Computed values

Task: estimate the r2SCAN meta-GGA result for monoclinic Na₂ZnPd₂O₆ [C2/m].
Answer: nearest neighbours (Pd–O) 2.01 Å, nearest neighbours (Zn–O) 2.05 Å and nearest neighbours (Na–O) 2.37 Å

Q: What does r2SCAN meta-GGA give for monoclinic Mg₃Mo₂O₈(OH)₂ [P2₁/c]?
A: The nearest neighbours (O–H) is 0.96 Å, the nearest neighbours (Mo–O) is 1.74 Å and the nearest neighbours (Mg–O) is 2.00 Å.

Task: estimate the r²SCAN+rVV10 result for rhombohedral FrK₂Au₃Bi₂ [R3̄m].
Answer: nearest neighbours (Au–Bi) 2.75 Å, nearest neighbours (K–K) 3.41 Å and nearest neighbours (Fr–Bi) 4.03 Å

Q: What does r²SCAN+rVV10 give for monoclinic Na₂SrCeTe₄ [P2/m]?
A: The nearest neighbours (Ce–Te) is 3.06 Å, the nearest neighbours (Na–Te) is 3.16 Å and the nearest neighbours (Sr–Te) is 3.27 Å.

Q: What does r2SCAN meta-GGA give for Mg3Rh3Sn [R-3m]?
A: The nearest neighbours (Mg–Rh) is 2.68 Å and the nearest neighbours (Rh–Sn) is 2.68 Å.

Task: estimate the r2SCAN meta-GGA result for rhombohedral LaScAu₄Al₂ [R3̄m].
Answer: nearest neighbours (Au–Al) 2.71 Å, nearest neighbours (Sc–Au) 2.78 Å and nearest neighbours (La–Au) 3.15 Å

Task: estimate the r2SCAN meta-GGA result for monoclinic Ag₂Au₈Sn [C2/m].
Answer: nearest neighbours (Au–Au) 2.86 Å, nearest neighbours (Ag–Au) 2.88 Å and nearest neighbours (Au–Sn) 2.90 Å

Task: estimate the r²SCAN+rVV10 result for orthorhombic Rb₂AgAlSb₂ [Ibam].
Answer: nearest neighbours (Al–Sb) 2.74 Å, nearest neighbours (Ag–Sb) 2.96 Å and nearest neighbours (Rb–Sb) 3.60 Å

Q: What does r2SCAN meta-GGA give for triclinic CoMn₂RuN₄ [P1]?
A: The nearest neighbours (Mn–N) is 1.87 Å, the nearest neighbours (Co–N) is 1.88 Å and the nearest neighbours (Ru–N) is 1.92 Å.

Task: estimate the r2SCAN meta-GGA result for monoclinic Au₃Sn₂Bi [P2₁/m].
Answer: nearest neighbours (Au–Sn) 2.81 Å and nearest neighbours (Au–Bi) 2.93 Å

Q: What does r2SCAN meta-GGA give for full-Heusler LiIrGa₂?
A: The nearest neighbours (Ir–Ga) is 2.61 Å and the nearest neighbours (Li–Ga) is 2.61 Å.

Q: What does r2SCAN meta-GGA give for orthorhombic BaSr₃Ca₄ [Immm]?
A: The nearest neighbours (Sr–Ca) is 3.84 Å, the nearest neighbours (Ba–Ca) is 3.92 Å and the nearest neighbours (Sr–Sr) is 3.95 Å.

Q: What does r2SCAN meta-GGA give for tetragonal MgPt₂Au [I4/mmm]?
A: The nearest neighbours (Mg–Au) is 2.82 Å and the nearest neighbours (Pt–Pt) is 2.82 Å.

Task: estimate the r²SCAN+rVV10 result for monoclinic Cs₃BAs₂ [C2/c].
Answer: nearest neighbours (B–As) 1.87 Å and nearest neighbours (Cs–B) 3.40 Å

Task: estimate the r²SCAN+rVV10 result for triclinic KAl₂Br₈ [P1̄].
Answer: nearest neighbours (Al–Br) 2.28 Å and nearest neighbours (K–Br) 3.25 Å

Task: estimate the r2SCAN meta-GGA result for trigonal Li₂PrCoH₈ [P3̄m1].
Answer: nearest neighbours (Co–H) 1.52 Å, nearest neighbours (Li–H) 2.02 Å and nearest neighbours (Pr–H) 2.46 Å